Simulation summary

W2Se3S (P3m1) was studied in r²SCAN+rVV10, where its density equals 8.82 g/cm³, its energy above competing phases equals 8 meV/atom and its cohesive energy equals 5.34 eV/atom.
Within DFT (LDA), ErMg2Hg3 (P-3m1) is found to have an energy of formation of -0.48 eV per atom.